[GGA-PBE] CoNiCu4 (R-3m, rhombohedral), neutral Ni-on-Co antisite defect, 24-atom cell, from the pure elements: energy of formation = -0.7 eV